Simulation summary

In$_{4}$Cu$_{2}$Ni [#166]; MS1 (remark: doubtful: it includes the strain energy of another functional's geometry); formation energy per atom -0.01 eV/atom
Ag$_{2}$ZnPt [#99]; RPA@r²SCAN; formation energy per atom -0.22 eV/atom
IrSi$_{2}$ [#58]; r²SCAN+rVV10; formation energy per atom -0.40 eV/atom
ordered K$_{0.2}$Na$_{0.8}$Br [#166]; DFT (r2SCAN); formation energy per atom -1.92 eV/atom
AuAg$_{3}$Ca$_{4}$As$_{4}$ [#44]; SevenNet-l3i5 (machine-learned potential); formation energy per atom -0.78 eV/atom
Hg$_{5}$Mg$_{2}$S$_{7}$ [#160]; DFT-PBEsol; formation energy per atom -0.54 eV/atom
BaSrTa2O6 [P4/mmm]; hybrid DFT (HSE06); formation energy per atom -2.91 eV/atom
ordered Cs$_{0.5}$Rb$_{0.5}$CdBi [#99]; r²SCAN-L; formation energy per atom -0.40 eV/atom
Ga$_{3}$AuLa [#107]; AM05; formation energy per atom -0.69 eV/atom
Au$_{2}$RuZr [#123]; AM05; formation energy per atom -0.42 eV/atom
GaAl$_{2}$EuSi [#107]; DFT (r2SCAN); formation energy per atom -0.42 eV/atom
In$_{4}$PNSb$_{2}$ [#38]; PET-MAD-S 1.6 (machine-learned potential); formation energy per atom -0.02 eV/atom